First-principles data

formula, space group, theory, remark, computed excess of the least direct gap over the band gap by DD-RSH-CAM [eV]
CuPt-ordered Ga2AsP, R3m, DD-RSH-CAM with spin-orbit coupling, -, 0.00
Ga2GeTe, "I-42d, #122", DD-RSH-CAM with spin-orbit coupling, -, 0.00
YSb3S6, P21/m, DD-RSH-CAM with spin-orbit coupling, -, 0.02
Ag2SiS3, "P21/c, #14", DD-RSH-CAM with spin-orbit coupling, -, 0.18
CaAlSiO4F, C2/c, DD-RSH-CAM, -, 0.00
Ag2CdSiTeSe3, Cm, DD-RSH-CAM with spin-orbit coupling, -, 0.02
ordered Mg0.5Zn0.5S, "Pna21, #33", DD-RSH-CAM with spin-orbit coupling, -, 0.00
cubic cesium potassium antimonide, -, DD-RSH-CAM with spin-orbit coupling, -, 0.00
C5N4, "R3c, #161", DD-RSH-CAM, -, 0.05
SrCdO2, "Pnma, #62", DD-RSH-CAM with spin-orbit coupling, -, 0.09
sulfur, "P3221, #154", DD-RSH-CAM, -, 0.19
CaLa4Si3O13, "P63, #173", DD-RSH-CAM with spin-orbit coupling, -, 0.00
lanthanum magnesium titanate, "P21/c, #14", DD-RSH-CAM with spin-orbit coupling, -, 0.00
chalcopyrite silver gallium sulfide, -, DD-RSH-CAM with spin-orbit coupling, -, 0.00
Sm3NS3, "Pnma, #62", DD-RSH-CAM, 4f levels left out, 0.00
ordered Cd0.5Zn0.5S, "P-4m2, #115", DD-RSH-CAM with spin-orbit coupling, -, 0.00